Computed values

| Formula | Symmetry | System | Functional | Result |
|---|---|---|---|---|
| NbVAu₂ intermetallic | P4/mmm | +1.5% biaxial strain in the (110) plane, other dimensions held | DFT-r2SCAN | DOS within ~0.2 eV of EF 1.101 states/eV per atom; mean Fermi speed 3.454 10⁵ m/s; strain energy 8.848 meV atom⁻¹; mean biaxial stress (tension positive) 5.684 GPa |
| BiSb₃Se₄Te₂ | Cm | - | r2SCAN+rVV10 | wavenumber of the lowest-lying optical phonon at the Brillouin zone centre (negative if imaginary) 39.34 cm-1 |